DFT-PBEsol run on AgFeRh4Al2 in P4/mmm (remark: without LO-TO splitting) finished: top zone-centre optical mode = 328 cm-1